## Fe2Co3Ge (P-3m1), uniaxial strain ε = -2% along [0001]
DFT-r2SCAN results
average strain perpendicular to the loading direction: 0.407 %

## BaAu2Ga2 (I4/mmm), +2.25% uniaxial strain along [001]
DFT-r2SCAN results
average strain perpendicular to the loading direction: -0.777 %

## ordered InSe0.75S0.25 (R3m), uniaxial strain ε = -1% along [11-20]
r²SCAN+D3(BJ) results
average strain perpendicular to the loading direction: 0.276 %

## CsRb3K2As2 (P3m1), -2% uniaxial strain along [0001]
DFT-r2SCAN results
average strain perpendicular to the loading direction: 0.362 %

## Sr3Ca3SnS8 (R-3m), +3% uniaxial strain along [11-20]
DFT-r2SCAN results
average strain perpendicular to the loading direction: -0.736 %

## Co2Zn2Ge (P-3m1), uniaxial strain ε = -2.4% along [11-20]
DFT-r2SCAN results
average strain perpendicular to the loading direction: 0.831 %

## hexagonal barium bromide (P-62m), uniaxial strain ε = +1.5% along [1-100]
DFT-r2SCAN results
average strain perpendicular to the loading direction: -0.507 %

## 15R-zinc(II) sulfide (R3m), uniaxial strain ε = -3% along [1-100]
DFT-r2SCAN results
average strain perpendicular to the loading direction: 0.889 %

## Fe4Al3 (I4/mmm), uniaxial strain ε = +3% along [001]
DFT-r2SCAN results
average strain perpendicular to the loading direction: -1.000 %

## Mo2Cr3Fe (R-3m), +1.5% uniaxial strain along [11-20]
DFT-r2SCAN results
average strain perpendicular to the loading direction: -0.499 %

## ordered Sc0.25Ga0.25Al0.5N (P-42m), uniaxial strain ε = -1.5% along [001]
DFT-r2SCAN results
average strain perpendicular to the loading direction: 0.583 %

## WRu2Ni (P4/mmm), +2% uniaxial strain along [001]
DFT-r2SCAN results
average strain perpendicular to the loading direction: -0.750 %